Computed values

- Si(100)-(2×1), with one H on each dimer atom, gain peak (mostly the antisymmetric C-H stretch of CH3 bonded to C; the higher in wavenumber of 2 such) in the infrared difference spectrum (after less before, reacting groups only, field normal to the surface, 20 cm-1 line width) of the step Si-H* + Ir(acac)3 → Si-Ir(acac)2* + Hacac, 1.2 nm² cell: r2SCAN+rVV10 (remark: not checked against measurements; the product may have lower forms) integrated absorption intensity A gained per cell, as for one IR line of equal height 2.6 km/mol
- bare Ru(0001), gain peak (mostly the Si-H stretch of SiH bonded to three Ru) in the infrared difference spectrum (after less before, reacting groups only, field normal to the surface, 20 cm-1 line width) of the step SiH3(NiPr2) → SiH3* + NiPr2*, 1.0 nm² cell: r2SCAN+rVV10 (remark: not checked against measurements; the product may have lower forms) integrated absorption intensity A gained per cell, as for one IR line of equal height 23 km/mol